Calculated properties

compound	symmetry	system	method	work function Φ [eV]
Ti3VC2N2	Cm	(010) surface, 4.5 Å film	HISS	3.74